Calculated properties

We ran crystal optics for second-harmonic generation (r2SCAN's bands, shifted to HSE06's gap) on BP7O10N6 (P1) (wavelength: 532) and found that its SHG walk-off angle (best PM direction, 532 nm fundamental) is 3.1 deg, its Δn(532 nm) is 0.123 and its shortest phase-matched second-harmonic wavelength is 182 nm.